First-principles data

Calculations on a Ga atom (bonded to 4 O; 2.84 Å from the defect) at an O vacancy (charge 0; the missing O was bonded to 1 In and 2 Zn; nearest metals Zn at 1.9 Å, In at 1.9 Å, Zn at 2.3 Å, Ga at 2.8 Å and Ga at 3.0 Å) in InGaZnO4 in the amorphous state with LAK on r2SCAN geometries (remark: such values missed their lab check; a learned potential made the glass) yield a gallium-71 quadrupolar coupling C_Q of 17.2 MHz.